Relaxed structures from a DFT study of interstitial Cu at the As core of the 90° Shockley partial in AlAs (F-43m)

They can include metastable forms and reference structures, such as a clean host or a free molecule. Learned potentials proposed many of the starting structures, and made any amorphous part.

The defect in the dipole's cell (Al288As288Cu, charge -3), relaxed in r2SCAN:
577
Lattice="19.6482 -19.728 0.0167 22.0094 19.728 -0.0284 0 0 16.0645" pbc="T T T"
As 20.415 -16.884 0.015
Al 22.707 -16.033 0.014
As 15.588 -13.713 0.01
Al 17.922 -12.828 0.01
As 10.97 -10.276 0.013
As 20.336 -7.023 0.004
Al 22.66 -6.173 0.002
Al 8.62 -6.127 0.012
As 36.369 -3.807 0.02
As 8.537 -3.67 0.017
As 22.794 -3.712 0.007
Al 3.847 -2.87 0.013
Al 18.218 -2.891 0.002
Al 25.12 -2.863 0.005
As 18.573 -0.446 -0.002
As 25.385 -0.408 0.021
Al 34.503 0.306 0.021
Al 1.172 0.39 0.048
Al 7.95 0.408 0.034
Al 20.894 0.405 0.002
Al 27.706 0.439 0.034
As 35.193 2.721 0.008
As 21.169 2.86 -0.004
As 28.097 2.886 0.01
Al 37.638 3.494 -0.005
Al 23.497 3.701 0.004
Al 30.464 3.7 0.018
Al 16.675 3.751 -0.009
As 16.745 6.191 -0.012
As 23.619 6.162 -0.006
As 30.579 6.169 -0.001
Al 19.043 6.995 -0.015
Al 25.946 6.99 0
Al 32.935 6.958 -0.001
As 25.994 9.454 -0.009
Al 21.374 10.27 -0.015
Al 28.32 10.284 -0.006
As 21.349 12.72 -0.015
As 28.309 12.748 -0.014
Al 16.75 13.491 -0.009
Al 23.651 13.556 -0.015
As 23.558 16.007 -0.015
Al 18.968 16.873 0.013
As 38.112 -0.492 0.074
As 3.508 -0.421 0.089
Al 13.968 0.615 0.253
Al 11.649 0.612 1.364
Al 12.201 -6.08 1.946
As 12.27 -3.591 1.856
Al 39.383 0.335 1.924
Al 31.131 0.404 1.923
As 10.954 2.938 1.919
As 16.936 -16.922 2.011
Al 19.238 -16.056 2.01
As 19.146 -13.591 2.011
As 26.057 -13.512 1.985
Al 14.446 -12.809 2.012
Al 21.458 -12.752 2.009
As 14.467 -10.315 2.006
As 21.448 -10.289 2.008
As 28.335 -10.252 1.986
Al 16.802 -9.481 2.011
Al 30.648 -9.48 1.993
Al 9.82 -9.406 2.027
Al 23.757 -9.44 2.006
As 16.859 -7.006 2.017
As 23.809 -6.984 2.006
As 30.649 -7.047 1.994
As 9.848 -6.912 2.017
Al 32.969 -6.33 1.977
Al 19.199 -6.181 2.014
Al 26.124 -6.148 1.999
As 32.963 -3.923 1.951
As 5.063 -3.67 2.029
As 19.337 -3.717 2.023
As 26.242 -3.693 2.004
Al 35.205 -3.045 2.033
Al 21.68 -2.873 2.019
Al 28.564 -2.869 1.997
Al 14.709 -2.834 1.984
As 21.977 -0.42 2.036
As 28.815 -0.413 2.032
Al 17.533 0.393 2.031
Al 24.321 0.426 2.049
As 31.666 2.829 2
As 4.22 2.871 2
As 17.747 2.854 2
As 24.634 2.88 2.02
Al 34.091 3.595 2.014
Al 20.049 3.693 2.007
Al 26.992 3.696 2.046
Al 6.479 3.766 1.961
Al 13.22 3.8 1.963
As 34.103 6.092 2.01
As 13.283 6.238 1.99
As 20.165 6.152 1.996
As 27.103 6.167 2.015
Al 8.704 7.036 1.95
Al 15.595 6.988 1.994
Al 22.475 6.99 2.001
Al 29.449 6.977 2.032
As 15.614 9.428 1.991
As 22.524 9.45 1.996
As 29.501 9.462 2.007
Al 17.917 10.238 1.994
Al 24.838 10.289 1.998
As 17.901 12.678 1.996
As 24.829 12.749 1.996
Al 20.188 13.528 1.997
Al 27.145 13.596 1.998
As 20.106 15.969 2.002
Al 22.375 16.833 1.994
As 22.077 19.282 2.011
Al 7.382 -2.789 2.06
As 15.261 -0.435 2.06
Al 4.685 0.428 2.069
As 7.064 -0.337 2.182
As 34.696 -0.638 2.344
As 32.474 -0.63 3.672
As 11.793 -0.396 3.672
Al 31.933 -3.029 3.949
Al 11.214 -2.771 3.926
Al 9.854 3.801 3.947
As 20.429 -16.86 4.022
Al 22.728 -16.023 4.025
As 15.67 -13.581 4.019
As 22.625 -13.561 4.017
Al 17.993 -12.757 4.02
Al 24.923 -12.72 4.01
As 10.98 -10.278 4.031
As 17.981 -10.291 4.017
As 24.903 -10.262 4.01
Al 20.303 -9.462 4.017
Al 13.312 -9.428 4.008
Al 27.209 -9.435 4
As 20.36 -7.001 4.016
As 27.241 -6.987 4.006
As 13.343 -6.932 3.989
Al 22.68 -6.155 4.014
Al 29.553 -6.189 4.003
Al 15.703 -6.145 4.024
Al 8.696 -6.011 4.028
As 36.351 -3.808 4.039
As 15.805 -3.675 4.036
As 22.822 -3.699 4.016
As 29.612 -3.744 4.009
As 8.736 -3.496 4.036
Al 3.829 -2.869 4.029
Al 18.187 -2.872 4.026
Al 25.151 -2.851 4.023
As 3.491 -0.417 4.029
As 25.48 -0.406 4.034
As 38.362 -0.442 3.997
Al 1.165 0.415 4.021
Al 14.085 0.384 4.034
Al 36.064 0.427 4.037
As 28.172 2.845 4.043
As 35.453 2.847 3.981
As 14.305 2.861 3.958
As 21.171 2.864 4.017
As 7.555 3.024 3.997
Al 16.604 3.677 3.997
Al 23.496 3.711 4.021
Al 37.786 3.679 3.979
As 16.711 6.135 3.999
As 30.622 6.097 4.035
As 9.849 6.247 3.952
As 23.624 6.175 4.009
Al 12.148 7.037 3.993
Al 19.016 6.959 4.003
Al 25.951 7.013 4.012
Al 32.959 6.956 4.018
As 19.059 9.411 3.999
As 12.15 9.473 3.993
As 26.016 9.483 4.004
Al 14.468 10.23 3.999
Al 21.361 10.256 4.004
Al 28.347 10.33 4.005
As 14.462 12.664 3.996
As 21.343 12.709 4.005
As 28.372 12.814 3.999
Al 16.756 13.482 4.006
Al 23.642 13.553 4.002
As 23.547 16.007 4.004
Al 18.949 16.824 3.994
As 18.539 -0.426 4.09
Al 20.87 0.41 4.053
Al 27.866 0.371 4.141
Al 30.577 3.594 4.057
Al 8.075 0.631 4.266
Al 10.384 0.616 5.383
As 10.97 2.955 5.936
As 16.957 -16.867 6.035
Al 19.273 -16.037 6.037
As 19.163 -13.572 6.033
As 26.057 -13.507 6.034
Al 14.493 -12.756 6.027
Al 21.475 -12.743 6.03
As 14.486 -10.278 6.015
As 21.455 -10.28 6.027
As 28.345 -10.247 6.007
Al 16.822 -9.463 6.025
Al 30.655 -9.456 6.017
Al 9.822 -9.406 6.033
Al 23.763 -9.435 6.017
As 16.875 -6.998 6.02
As 23.813 -6.979 6.021
As 30.665 -7.017 6.018
As 9.847 -6.913 6.035
Al 32.975 -6.251 6.018
Al 19.212 -6.176 6.023
Al 12.198 -6.08 6.02
Al 26.129 -6.147 6.016
As 32.968 -3.813 6.016
As 5.045 -3.698 6.023
As 19.35 -3.718 6.02
As 26.26 -3.698 6.019
As 12.259 -3.589 6.021
Al 21.693 -2.875 6.022
Al 35.216 -2.915 6.014
Al 7.351 -2.806 6.028
Al 28.566 -2.803 6.016
As 29.178 -0.452 6.022
As 22.015 -0.426 6.03
As 35.06 -0.441 6.023
Al 32.695 0.335 6.006
Al 24.341 0.422 6.019
Al 39.406 0.408 6.024
As 31.923 2.74 6.016
As 4.212 2.883 6.026
As 17.715 2.852 6.014
As 24.645 2.882 6.019
Al 34.257 3.643 6.011
Al 13.256 3.74 5.975
Al 20.029 3.682 6.015
Al 27.002 3.708 6.017
Al 6.48 3.77 6.029
As 20.155 6.142 6.012
As 34.173 6.127 6.013
As 13.279 6.194 5.99
As 27.104 6.177 6.014
Al 8.71 7.034 5.972
Al 15.587 6.973 6.004
Al 22.466 6.983 6.012
Al 29.45 6.984 6.011
As 15.613 9.416 6.003
As 22.52 9.441 6.01
As 29.501 9.468 6.009
Al 17.918 10.227 6.007
Al 24.833 10.28 6.008
As 17.906 12.67 6.005
As 24.822 12.737 6.005
Al 20.188 13.54 6.009
Al 27.136 13.578 6
As 20.097 15.996 6.01
Al 22.377 16.847 6.01
As 22.103 19.308 6.023
Al 14.668 -2.81 6.064
As 6.793 -0.405 6.094
Al 4.527 0.424 6.061
Al 17.35 0.404 6.081
As 14.969 -0.359 6.19
As 10.241 -0.404 7.676
Al 10.855 -2.788 7.936
Al 27.846 0.37 7.889
As 15.671 -13.57 8.045
As 22.624 -13.559 8.044
Al 17.996 -12.751 8.045
Al 24.912 -12.689 8.031
As 10.979 -10.282 8.041
As 17.979 -10.285 8.04
As 24.897 -10.241 8.029
Al 13.32 -9.462 8.033
Al 20.302 -9.459 8.036
Al 27.207 -9.433 8.017
As 13.373 -6.981 8.009
As 20.354 -6.997 8.037
As 27.238 -6.986 8.025
Al 15.723 -6.172 8.033
Al 22.677 -6.158 8.031
Al 29.549 -6.192 8.031
Al 8.622 -6.123 8.044
As 36.345 -3.806 7.995
As 15.857 -3.712 8.028
As 22.813 -3.701 8.033
As 29.6 -3.749 8.025
Al 3.858 -2.864 8.043
Al 18.218 -2.889 8.033
Al 25.144 -2.853 8.015
As 18.567 -0.444 8.026
As 25.465 -0.407 8.009
Al 20.886 0.407 8.021
Al 36.047 0.426 8.018
As 28.172 2.844 7.992
As 35.471 2.847 8.043
As 7.618 2.888 8.012
As 21.163 2.862 8.023
As 14.387 3.016 8.01
Al 30.578 3.594 7.973
Al 23.491 3.704 8.016
Al 37.799 3.695 8.027
Al 9.871 3.785 7.951
Al 16.67 3.754 8.024
As 30.621 6.097 7.991
As 9.843 6.23 7.978
As 16.742 6.195 8.019
As 23.614 6.165 8.02
Al 32.959 6.949 8.009
Al 12.149 7.011 7.999
Al 19.042 6.99 8.021
Al 25.94 6.997 8.016
As 19.074 9.436 8.017
As 12.149 9.453 8.004
As 25.993 9.46 8.017
Al 14.465 10.221 8.008
Al 21.374 10.271 8.016
Al 28.319 10.29 8.013
As 14.459 12.657 8.009
As 21.355 12.723 8.013
As 28.31 12.754 8.014
Al 16.752 13.48 8.002
Al 23.657 13.56 8.014
As 23.568 16.014 8.01
Al 18.944 16.821 8.021
As 20.434 -16.86 8.053
Al 22.726 -16.022 8.052
As 8.539 -3.666 8.051
Al 31.917 -3.04 8.077
As 3.53 -0.414 8.107
As 38.347 -0.444 8.052
Al 1.21 0.42 8.058
Al 7.951 0.411 8.069
As 32.435 -0.638 8.334
Al 13.967 0.615 8.288
Al 11.649 0.614 9.399
As 34.627 -0.629 9.68
As 12.27 -3.592 9.892
As 16.969 -16.892 10.048
As 26.056 -13.513 10.024
As 21.449 -10.286 10.045
As 28.334 -10.253 10.024
Al 30.647 -9.483 10.033
Al 9.821 -9.409 10.049
Al 23.758 -9.439 10.043
As 30.646 -7.05 10.039
As 23.806 -6.984 10.041
As 9.848 -6.914 10.048
Al 19.198 -6.183 10.047
Al 26.12 -6.15 10.034
Al 12.201 -6.081 9.985
As 26.234 -3.696 10.034
Al 35.18 -3.032 9.982
Al 21.681 -2.874 10.039
Al 28.554 -2.874 10.036
Al 14.71 -2.835 10.019
As 21.979 -0.421 10.042
As 28.781 -0.417 9.999
Al 24.323 0.424 10.008
Al 39.477 0.4 10.03
As 31.67 2.823 10.032
As 4.218 2.871 10.044
As 10.953 2.94 9.952
As 17.748 2.854 10.03
As 24.637 2.878 10.018
Al 34.105 3.567 9.992
Al 20.049 3.692 10.037
Al 26.996 3.694 9.991
Al 6.478 3.765 10
Al 13.219 3.801 9.997
As 34.107 6.069 10.02
As 13.283 6.239 10.024
As 20.166 6.151 10.031
As 27.104 6.165 10.013
Al 8.704 7.034 9.987
Al 15.595 6.989 10.026
Al 22.475 6.99 10.029
Al 29.449 6.975 9.996
As 15.614 9.43 10.022
As 22.524 9.45 10.027
As 29.501 9.46 10.011
Al 17.917 10.24 10.022
Al 24.838 10.289 10.026
As 17.903 12.683 10.013
As 24.828 12.751 10.027
Al 20.191 13.533 10.019
Al 27.145 13.597 10.027
As 20.107 15.98 10.015
Al 22.383 16.832 10.015
As 22.13 19.286 10.006
Al 19.271 -16.039 10.068
As 19.153 -13.58 10.056
Al 14.449 -12.826 10.065
Al 21.465 -12.746 10.053
As 14.467 -10.328 10.05
Al 16.801 -9.486 10.053
As 16.859 -7.01 10.054
Al 32.965 -6.334 10.058
As 32.947 -3.926 10.08
As 5.062 -3.668 10.063
As 19.337 -3.719 10.053
Al 7.381 -2.788 10.094
As 15.261 -0.436 10.094
Al 4.68 0.428 10.108
Al 17.534 0.392 10.063
Al 31.088 0.406 10.072
As 7.06 -0.336 10.215
As 11.792 -0.394 11.707
Al 24.917 -12.725 12.048
As 24.898 -10.267 12.047
Al 13.308 -9.444 12.047
Al 27.204 -9.437 12.036
As 20.34 -7.029 12.05
As 27.233 -6.987 12.043
As 13.342 -6.945 12.026
Al 22.661 -6.172 12.046
Al 29.546 -6.19 12.047
As 36.352 -3.788 11.997
As 22.8 -3.712 12.046
Al 25.124 -2.864 12.04
Al 11.212 -2.77 11.96
As 38.432 -0.477 11.985
As 25.392 -0.409 12.033
Al 34.321 0.212 12.026
Al 27.714 0.437 12.019
As 14.307 2.861 11.991
As 21.178 2.861 12.042
As 28.105 2.884 12.028
As 7.556 3.022 12.033
Al 37.673 3.44 12.029
Al 16.608 3.675 12.029
Al 23.504 3.705 12.033
Al 30.475 3.695 12.024
Al 9.854 3.799 11.982
As 16.714 6.132 12.028
As 9.85 6.245 11.987
As 23.63 6.17 12.033
As 30.581 6.163 12.027
Al 32.937 6.946 12.027
Al 12.148 7.034 12.028
Al 19.018 6.964 12.036
Al 25.958 7.005 12.026
As 19.058 9.418 12.032
As 12.152 9.469 12.029
As 26.017 9.476 12.029
Al 14.473 10.217 12.038
Al 21.361 10.259 12.034
Al 28.347 10.323 12.022
As 14.475 12.645 12.045
As 21.337 12.712 12.034
As 28.37 12.809 12.026
Al 16.755 13.501 12.014
Al 23.638 13.551 12.033
As 23.538 16.004 12.035
Al 18.96 16.825 12.022
As 20.42 -16.878 12.078
Al 22.719 -16.033 12.072
As 15.589 -13.753 12.062
As 22.617 -13.571 12.059
Al 17.92 -12.842 12.061
As 17.945 -10.356 12.054
As 10.974 -10.286 12.054
Al 20.271 -9.498 12.052
Al 15.7 -6.153 12.06
Al 8.694 -6.013 12.059
As 15.806 -3.682 12.07
As 29.607 -3.74 12.054
As 8.733 -3.497 12.07
Al 31.913 -2.962 12.068
Al 3.821 -2.873 12.063
Al 18.188 -2.877 12.058
As 32.008 -0.5 12.093
As 3.479 -0.422 12.065
As 18.548 -0.43 12.118
Al 1.143 0.394 12.076
Al 14.086 0.384 12.068
Al 20.881 0.406 12.072
As 35.135 2.709 12.07
Al 8.066 0.627 12.305
Cu 36.677 0.928 12.569
Al 10.379 0.613 13.416
As 14.46 -10.351 14.046
As 28.347 -10.245 14.04
Al 23.742 -9.451 14.05
Al 26.108 -6.156 14.05
As 33.035 -3.8 14.05
Al 35.318 -2.947 14.045
As 17.724 2.851 14.046
As 10.972 2.951 13.968
Al 13.258 3.737 14.008
Al 20.04 3.68 14.047
Al 26.971 3.716 14.05
As 20.161 6.142 14.043
As 34.073 6.082 14.047
As 13.281 6.189 14.023
As 27.095 6.181 14.046
Al 8.71 7.035 14.005
Al 15.592 6.962 14.036
Al 22.475 6.979 14.043
Al 29.433 7.006 14.043
As 15.621 9.4 14.035
As 22.521 9.439 14.041
As 29.493 9.482 14.04
Al 17.913 10.246 14.037
Al 24.836 10.273 14.04
As 17.892 12.693 14.034
As 24.818 12.731 14.037
Al 20.182 13.54 14.043
Al 27.133 13.569 14.032
Al 22.362 16.835 14.047
Al 19.2 -16.097 14.077
As 19.117 -13.627 14.069
As 26.058 -13.51 14.067
Al 14.427 -12.855 14.062
Al 21.435 -12.774 14.064
As 21.431 -10.307 14.06
Al 16.792 -9.507 14.058
Al 30.658 -9.452 14.051
Al 9.819 -9.41 14.062
As 16.861 -7.032 14.052
As 23.794 -6.992 14.054
As 30.676 -7.01 14.051
As 9.846 -6.916 14.064
Al 19.197 -6.196 14.056
Al 32.988 -6.237 14.053
Al 12.197 -6.081 14.05
As 5.038 -3.705 14.057
As 19.34 -3.734 14.053
As 26.216 -3.7 14.055
As 12.259 -3.59 14.052
Al 21.681 -2.885 14.056
Al 28.528 -2.869 14.056
Al 7.344 -2.81 14.061
Al 14.669 -2.81 14.096
As 35.506 -0.55 14.05
As 6.78 -0.41 14.132
As 22.003 -0.434 14.065
As 28.728 -0.41 14.063
Al 4.508 0.413 14.104
Al 17.362 0.403 14.112
Al 24.319 0.429 14.057
Al 31.033 0.423 14.076
As 38.889 2.728 14.069
As 31.573 2.849 14.057
As 4.212 2.875 14.064
As 24.627 2.882 14.051
Al 33.984 3.589 14.098
Al 6.479 3.767 14.064
As 20.083 15.981 14.05
As 22.079 19.285 14.077
As 14.977 -0.36 14.221
Al 39.317 0.243 14.155
As 10.239 -0.407 15.708
Al 27.206 -9.428 16.045
As 13.371 -6.987 16.034
As 29.633 -3.723 16.049
Al 31.942 -2.928 16.035
Al 10.853 -2.79 15.965
As 32.149 -0.47 15.994
As 7.622 2.885 16.042
As 14.39 3.015 16.042
Al 9.872 3.782 15.982
As 9.844 6.227 16.008
Al 12.149 7.007 16.03
As 12.15 9.447 16.034
As 19.071 9.443 16.046
Al 14.469 10.203 16.034
As 14.471 12.631 16.024
As 22.615 -13.569 16.068
Al 24.905 -12.693 16.058
As 17.945 -10.344 16.069
As 24.895 -10.243 16.057
Al 13.315 -9.469 16.054
Al 20.272 -9.492 16.068
As 27.242 -6.977 16.052
Al 15.72 -6.177 16.06
Al 29.555 -6.175 16.054
As 15.857 -3.716 16.058
